First-principles data

According to rev-vdW-DF2, adsorbed AlI3 on the aluminum-terminated (001) surface of θ-phase CuAl2 precovered by 8.2 chlorine atoms per square nanometer (simulation cell of 1.46 nm² in the surface plane) (remark: this method missed its lab check on clean surfaces; the surface itself rearranges; the layer rearranges into a higher form than its reference, and a lower one may exist; an adsorbed state may be short-lived; it binds differently on the clean surface) has a coverage-induced change in adsorption energy from the clean surface (positive if weaker) of 1.15 eV.

At the r2SCAN molecular dynamics level, the Si primary knock-on atom (PKA) in carborundum in P63mc, hexagonal (4H polytype, PKA on one of the inequivalent sites, coordinated by 4 C, 192-atom supercell at 0 K, recoil direction about 3° from [000-1] and 68° from the direction to a bonded neighbor, impact parameter 0.2 Å with the C atom 3.1 Å ahead) (remark: not checked against measurements; the damage lies in a narrow window, as a stronger kick left none; from the kinematics of one head-on collision with a free atom) shows an E_min of H ions to transfer Ed (any surviving defect) of 306 eV, an E_min of He ions to transfer Ed (any surviving defect) of 93.9 eV, an E_min of B ions to transfer Ed (any surviving defect) of 51.1 eV, an E_min of F ions to transfer Ed (any surviving defect) of 42.6 eV, an E_min of Ar ions to transfer Ed (any surviving defect) of 42.3 eV and an E_min of As ions to transfer Ed (any surviving defect) of 51.7 eV.

According to r2SCAN+rVV10//rev-vdW-DF2, SiH3CH3 adsorbed on Si-terminated MnP-type RhSi(011) (axes b < a < c) precovered with 8.8 CH3 per nm² (simulation cell of 1.58 nm² in the surface plane) (remark: the same calculation in rev-vdW-DF2 missed its lab check on clean surfaces; the layer rearranges into a lower form than its reference; the search may have missed a lower arrangement of the layer; it binds differently on the clean surface) has a coverage-induced change in adsorption energy from the clean surface (positive if weaker) of 0.34 eV.

According to optB86b-vdW on r2SCAN geometries, vacancy-mediated migration of Sc in niobium disilicide in P6222, hexagonal (substitutional on the Nb site, paired with V_Nb) (remark: not checked against measurements) has an Eb(solute–vacancy), with Eb > 0 for attraction of 0.13 eV.

At the LAK on r2SCAN geometries level, an H atom (of a hydroxyl; nearest O at 1.015 and 1.59 Å; its O has Ga at 1.93 Å (which has 4 O), Zn at 2.08 Å (5 O), In at 2.22 Å (6 O)) at interstitial H (charge -1; as a hydroxyl; nearest metals Ga at 2.4 Å, Zn at 2.5 Å, In at 2.6 Å, In at 2.8 Å and In at 2.9 Å) in amorphous indium gallium zinc oxide with an atomic ratio of In:Ga:Zn = 3:1:1 (remark: such values missed their lab check, which had only other elements; a learned potential made the glass; it may ionize in a larger cell; metals trap two of the electrons, and in HSE06 such forms are almost never as stable as charge +1; includes a lasting rearrangement of the glass) shows a ²H NMR quadrupolar coupling parameter C_Q of 0.156 MHz and an asymmetry parameter η of the electric field gradient tensor of 0.08.

At the optB88-vdW//rev-vdW-DF2 level, Si3H8(ads) → SiH3SiHSiH3(ads) + H(ads) on CoSi2(111) (Si termination, Cl precoverage 9.0 nm⁻²) (simulation cell of 1.12 nm² in the surface plane) (remark: the same calculation in rev-vdW-DF2 missed its lab check on clean surfaces' barriers; the surface itself rearranges; the layer rearranges into a higher form than its reference, and a lower one may exist; may include a further rebuilding of the surface) shows an activation barrier relative to the adsorbed reactant of 2.28 eV, a reverse activation barrier from the separately adsorbed products of 1.01 eV and an apparent activation barrier, referenced to the gas-phase reactant of 1.76 eV.

At the RPBE//rev-vdW-DF2 level, CH3CH(CH3)OH(a) → CH3CH(CH2)OH(a) + H(a) on Ir(111) precovered with 1.9 hexafluoroacetylacetonato ligands/nm² (1.61 nm² cell, hfac: hexafluoroacetylacetonate) (remark: the reactant is unbound in this method, so this means little) shows an activation barrier relative to the adsorbed reactant of 0.78 eV.

According to HSE06 hybrid DFT, free-standing 2H-MoS2 monolayer with Lu at the Mo site (remark: such values missed their lab check) has a trap level Et − Ev (0/+) of -0.03 eV, a trap depth Ec − Et (0/+) of 2.25 eV, a (+1/0) transition level referenced to vacuum of -6.40 eV, a trap level Et − Ev (-/0) of 1.02 eV, a trap depth Ec − Et (-/0) of 1.20 eV and a (0/-1) transition level referenced to vacuum of -5.35 eV.

At the r2SCAN+rVV10 with HSE06 band edges level, Nb on Cd's site in Mg3CdTe4 in P-43m (an ordered alloy, in the growth that favours it most, with chemical potentials relative to the elements of -0.17 eV for Nb and -0.18 eV for Cd) (remark: not checked against measurements) shows a defect formation energy of the +2 charge state for EF at the valence band edge of 0.24 eV, a defect formation energy of the +1 charge state for EF at the valence band edge of 0.58 eV, a defect formation energy of the 0 charge state for EF at the valence band edge of 2.54 eV, a defect formation energy of the -1 charge state for EF at the valence band edge of 5.43 eV, a defect formation energy of the -2 charge state for EF at the valence band edge of 9.03 eV and a formation energy with the Fermi level at midgap of 1.96 eV.

According to rev-vdW-DF2//r2SCAN+rVV10, the ligand transfer F* + GaCl3 → Cl* + GaFCl2, which hands Cl to a top Si atom (originally bonded to 3 O and 1 F) on non-crystalline SiO2 with 4.1 F atoms per square nanometre (lateral cell area of 1.45 nm²) (remark: r2SCAN+rVV10 missed its lab check on barriers; one patch of a glass that a learned potential made; the surface is metastable, as it has a lower form) has an E(TS) − E(adsorbed state) of 1.19 eV, an ETS − E_separated reactants of 0.66 eV, a reverse reaction barrier with the products still adsorbed of 0.48 eV and an overall activation barrier including product desorption (maximum energy increase from any state to a subsequent one) of 1.40 eV.

According to r2SCAN meta-GGA, an O atom (bonded to 2 In and 1 Zn at 1.99 to 2.09 Å) in amorphous In-Zn-O with In:Zn = 2:1 (non-defective cell, melt-quench realization 7) (remark: such values missed their lab check; a learned potential made the glass) has a nuclear quadrupole coupling constant C_Q of ¹⁷O of -2.93 MHz and an asymmetry parameter η of the electric field gradient tensor of 0.72.

According to r2SCAN meta-GGA, an O vacancy holding one H in amorphous In-Sn oxide (In:Sn = 5:1) (charge +1, with H bonded to In at 1.81 Å, In at 2.13 Å, and 2.48 Å from the nearest O) (remark: a learned potential made the glass; this method's wavenumbers just missed their lab check) has a largest harmonic wavenumber of the hydrogen vibrations of 1448 1/cm and a q_Bader(H) of -0.43 e.

According to HSE06 on r2SCAN+rVV10 geometries, an isolated slab with 6 metal-atom layers built from bulk ferroelectric Pca21 HfO2 in the (011) orientation (polarization along c, 1 F⁻ adsorbed on the positive surface and 1 O replaced by F on the negative surface per 37 Å² cell) (remark: not checked against measurements; the bare film is only metastable) has a ΔE_rxn per surface charge pair for bare slab + HF → modified slab + H2O of -4.102 eV and a Δ(E_vac − E_VBM) relative to the bare film (bulk VBM, mean of the two faces) of 1.08 eV.

According to HSE06 hybrid DFT, interstitial F near the interface of Si4O5N2 on Si(001) (0.6 Å into the amorphous Si4O5N2 from interface 2, bonded to 1 Si at charge +1, bonded to 1 Si at charge -1) (remark: one site in one model) has a net spin polarization N↑ − N↓ in charge state +1 of 0.00 Bohr magnetons, a nearest-neighbour distance of the F atom (F–Si), q = +1 of 1.576 angstrom and an intrinsic atomic orbital charge, F atom, q = +1 of -0.52 e.

According to RPBE ΔSCF on r2SCAN+rVV10 geometries, a C atom (bonded to 3 H and C; one of 2 alike) of intact adsorbed Ru(EtCp)2 on clean (100) facet of the cubic polymorph of TaN (distorted structure) (surface coverage 0.65 nm⁻²) (remark: not checked against measurements; the thin slab distorts; the surface is metastable, as it has a lower form; a lower magnetic state wasn't used; partly dissociated, with a bond stretched by over 18%; the slab is probably too thin, so it may be 0.4 eV off; a bond of the surface opens; the hole is probably overscreened in this small cell; a charge-transfer final state, so the main line may lie higher) has a core-level C 1s binding-energy shift (relative to C bonded to 3 H and C in gaseous Ru(EtCp)2, after adding the adsorbate-free surface's work function) of -1.16 eV.

At the rev-vdW-DF2 level, Al(C2H5)3I on the Al/Cu-terminated η2-CuAl(001) surface, with a the longest and b the shortest cell axis shows a shortest C-Al distance (adsorbate C, surface Al) of 2.08 angstrom, a shortest I-Al distance (adsorbate I, surface Al) of 2.83 angstrom, a largest Al-C bond length inside the adsorbate of 2.26 angstrom, a maximum C-C bond length within the adsorbate of 1.54 angstrom and an Al-I bond length of the adsorbed species of 2.73 angstrom.

At the ωB97X-D3(BJ) level, the gas-phase protolysis SiH3N(CH3)2 + (CH3)3CNH2 → SiH2(N(CH3)2)(NHC(CH3)3) + H2 shows a R_Si–H (reacting bond in reactant 1) of 1.49 angstrom, a Mayer bond order of the reacting Si-H bond in the first reactant of 0.95, a Hirshfeld stockholder charge of the first reactant's silicon atom of 0.34 e, a r(H-N) for the reacting bond of reactant 2 of 1.02 angstrom and a H–N Mayer bond order in the second reactant (reacting bond) of 0.99.

At the r2SCAN ΔSCF level, a Ga atom (neighbours O at 1.83, 1.93, 1.95, 1.95 and 2.12 Å; nearest metal Zn at 3.12 Å) in amorphous Ga-Zn-O with Ga:Zn = 1:1 (non-defective cell, melt-quench realization 3) (remark: not checked against measurements; a learned potential made the glass) shows a Ga 2p core-level binding energy shift relative to the Ga average in the defect-free film of -0.14 eV.

At the r2SCAN+rVV10 level, a B atom (bonded to 3 H, and to 3 Mo of the surface) of intact adsorbed BH3 on clean Mo(110) surface (surface coverage 0.89 nm⁻²) shows a shortest B–H bond of 1.26 angstrom, a largest bonded B–H distance of 1.28 angstrom, a boron–molybdenum bond distance to the surface of 2.29 angstrom and a height relative to the topmost heavy atom of the surface before adsorption of 1.6 angstrom.

According to r2SCAN meta-GGA, an Ag atom occupying a Bi lattice site in Aurivillius-phase strontium bismuth tantalum oxide in Cmc21, orthorhombic has a silver Bader net charge at a total defect charge of +3 of 1.20 e, a silver Bader net charge at a total defect charge of +2 of 1.18 e, a silver Bader net charge at a total defect charge of 0 of 1.21 e and a silver Bader net charge at a total defect charge of -2 of 0.71 e.

According to rev-vdW-DF2, an ordered monolayer of the thiol C10H5F17S (R-SH → RS* + H*, R = 1H,1H,2H,2H-perfluorodecyl, H* on a surface anion) on (001) face of bare monoclinic ZrO2 (Γ = 2.48 molecules nm⁻², 2/cell) (remark: this kind of calculation missed its lab check; such tilts were far too large; includes a rearrangement of the surface) has an average angle between the molecular tails and the surface normal of 52.5 deg.

According to r2SCAN with half a core hole, an O atom (neighbours Ga at 1.82 Å (which has 4 O), Ga at 1.85 Å (5 O), Zn at 1.94 Å (4 O)) in amorphous indium gallium zinc oxide with an atomic ratio of In:Ga:Zn = 2:3:1 (defect-free, melt-quenched sample 3, broadened by 1 eV, energy scale aligned to the experimental peak of ZnO) (remark: not checked against measurements; a learned potential made the glass) has an O K-edge XAS peak cross-section (1st of 4 peaks) of 1.20 Mb, an absolute height of the 2nd of 4 peaks in the oxygen K-edge absorption spectrum of 1.30 Mb, a photoabsorption cross-section σ at the 3rd of 4 O K-edge peaks of 0.42 Mb and an O K-edge XAS intensity at the top of peak 4 of 4 (as a cross section) of 0.45 Mb.

According to DFT (PBEsol), vacancy-compensated Ba-doped Pca2₁ Hf0.5Zr0.5O2, Ba on 3.12% of cation sites and vacancies on 1.56% of O sites (Zr16Hf15BaO63 SQS (one configuration), (001) film strained biaxially by -3%, collective polarization reversal, anions crossing the cation planes, Pbcm-mediated) (remark: the same calculation in r2SCAN+rVV10 missed its lab check; real films switch at far lower fields) has an intrinsic coercive field from max. dE/dP along the path, forward switching of 17.1 MV/cm and an ideal coercive field from the steepest point of the switching energy profile, backward of 19.4 MV/cm.

According to r2SCAN meta-GGA, a Ga atom (bonded to 4 O; to 5 O without the defect; 2.17 Å from the defect) at an O vacancy (charge 0; the missing O was bonded to 2 In, 1 Ga and 1 Zn; nearest metals Ga at 2.2 Å, Zn at 2.2 Å, In at 2.3 Å, In at 2.6 Å and In at 3.0 Å) in amorphous indium gallium zinc oxide with an atomic ratio of In:Ga:Zn = 2:1:1 (remark: such values missed their lab check; a learned potential made the glass; includes a lasting rearrangement of the glass) has a ⁷¹Ga QCC (C_Q) of 14.5 MHz and an asymmetry parameter η of the electric field gradient tensor of 0.69.

According to r2SCAN+rVV10, the reaction Se-Se + H2 → Se-H + H-Se of one molecule with one Se-Se bond in GeSe2 glass (at one 2.31 Å bond picked for a low transition state and for a low product, with the attacked Se bonded to 1 Se and 1 Ge, and the leaving Se to 1 Se and 1 Ge at an angle of 100° to the bond, before the molecule comes) (remark: a learned potential made the glass) has a net Bader charge of the selenium atom under attack of -0.17 e and a partial charge (Bader) on the leaving Se of -0.20 e.

At the PBEsol on HSE06 geometries level, a Si atom occupying a B lattice site next to a Mg atom occupying a B lattice site in h-boron nitride (at the measured lattice, charge +1, spin 1/2, about C1 symmetry, nucleus: N with 3 B at 1.43 to 1.45 Å, 2.39 Å from the atom with the most spin) shows an isotropic ¹⁴N hfcc of 6.96 MHz, a dipolar hyperfine coupling T of ¹⁴N (A∥ = A_iso + 2T) of 2.71 MHz, a ¹⁴N quadrupole coupling constant e²qQ/h of 0.33 MHz and a local spin population from Voronoi analysis of 0.045 electrons.

At the r2SCAN+rVV10 level, a polar Pca2_1 ZrO2(001) slab between the (110) faces of two molybdenum electrodes shorted together (8 cation planes thick, bcc Mo strained to fit the film, abrupt single-domain model, polarization counted from cubic fluorite, with 1/2 H added for each outermost cation at its top interface, polarized away from the top interface, at the interface that the polarization points away from) (remark: not checked against measurements) shows an areal number density of film Zr to electrode Mo contacts of 27.5 per nm², a min. contact length (film Zr to electrode Mo) of 2.98 angstrom and an average Zr(film)–Mo(electrode) contact distance of 3.46 angstrom.

According to RPBE on rescaled rev-vdW-DF2 geometries, interstitially dissolved boron just under the stepped (211) face of rhodium (1.4 B/nm², most stable site at depth ≤ 2.15 Å) (remark: the same calculation in rev-vdW-DF2 missed its lab check on pure metals) has an incorporation energy of B with μ_B = E(BH3) − 3/2 E(H2) (gas-phase molecules, negative when exothermic) of -1.45 eV and an E − E(B on surface) of 0.44 eV.

At the HSE06 on r2SCAN geometries level, an O atom (bonded to 1 Ga and 2 Zn; 3.06 Å from the defect) at an O vacancy holding two H (charge 0; as two H on metals; the missing O was bonded to 4 Zn; nearest metals Zn at 1.6 Å, Zn at 2.1 Å, Zn at 2.1 Å, Zn at 2.7 Å and Zn at 3.5 Å) in amorphous Ga-Zn-O with Ga:Zn = 1:5 (remark: such values missed their lab check; a learned potential made the glass; includes a lasting rearrangement of the glass) shows a nuclear quadrupole coupling constant C_Q of ¹⁷O of 5.24 MHz.

At the r2SCAN+rVV10 on rev-vdW-DF2 geometries level, an ordered monolayer of the thiol C12H10S (R-SH → RS* + H*, R = biphenyl-4-yl, H* on a surface anion) on clean AlN(10-10) surface (Γ = 4.32 molecules nm⁻², 2/cell) (remark: not checked against measurements) shows an energy change per molecule on reaction of the gas with the uncoated surface (negative if energy is released) of -3.82 eV.

According to binary-encounter-Bethe (BEB) theory on G0W0 levels//ωB97X-D3(BJ), gaseous Ru(OMe) (name: methoxoruthenium) (remark: not checked against measurements) has a total ionisation cross section σ_ion for 50 eV electrons of 12.7 Å², a total ionisation cross section σ_ion for 70 eV electrons of 13.3 Å², a total ionisation cross section σ_ion for 100 eV electrons of 12.9 Å², a total ionisation cross section σ_ion for 200 eV electrons of 10.4 Å², a total ionisation cross section σ_ion for 500 eV electrons of 6.20 Å² and a total ionisation cross section σ_ion for 1000 eV electrons of 3.78 Å².

At the harmonic transition-state theory on r2SCAN+rVV10//rev-vdW-DF2 level, the reaction Si2H6* → SiH3SiH2* + H* on Si-terminated NiSi2(111) precovered with 5.2 CH2CHCH2 per nm² (simulation cell of 1.15 nm² in the surface plane) (remark: the same calculation in rev-vdW-DF2 missed its lab check on clean surfaces' barriers; the surface itself rearranges; the layer rearranges into a lower form than its reference; the layer has a lower arrangement that the search missed; counts from the reactant's rearranged layer; the search may have missed a lower arrangement of the layer) shows a log10 kf(200 °C) in s⁻¹ of -2.9, a log10 kf(300 °C) in s⁻¹ of -0.2 and a log10 kf(400 °C) in s⁻¹ of 1.8.